Computed values

With r2SCAN meta-GGA, we obtain for monoclinic La2RhZn2 (No. 12) a bare intraband plasma frequency ħω_p of 3.05 eV, an unscreened plasma energy (minimum over polarisation directions) of 2.67 eV, a position of the lowest plasmon resonance of 11.86 eV, a plasmonic FOM (−Re ε/Im ε) at 633 nm of 0.43, a total solar absorptance of an opaque surface of 40 % and a luminous transmittance T_lum for a 10 nm thin film of 32 %.